First-principles data

[DD-PBE0 on HSE06 geometries] C [Fd-3m], substitutional gold impurity (AuC), charge -2, spin 1/2, about Cs symmetry, nucleus: C with 4 C at 1.52 to 1.55 Å, 2.32 Å from the atom with the most spin: isotropic HFCC for ¹³C = 28.4 MHz, dipolar part of the ¹³C hyperfine interaction, (A∥ − A_iso)/2 = 2.62 MHz, spin-up minus spin-down electron count in the atom's Voronoi cell = 0.023 electrons
[HSE] 4H-SiC [P63mc], B on C's site next to Mg on Si's site, 4H polytype, charge -2, spin 1/2, on the quasi-cubic site of C and the quasi-cubic site of Si, about C3v symmetry, nucleus: C with 3 Si at 1.81 to 1.82 Å and 1 Mg at 2.07 Å, 3.43 Å from the atom with the most spin, mean of 3 alike: isotropic HFCC for ¹³C = 11.7 MHz, dipolar part of the ¹³C hyperfine interaction, (A∥ − A_iso)/2 = 2.55 MHz, spin-up minus spin-down electron count in the atom's Voronoi cell = 0.024 electrons, atomic s spin population ρ_s (PAW sphere) = 0.002 electrons, net p-electron spin within the atom's projector augmented-wave sphere = 0.012 electrons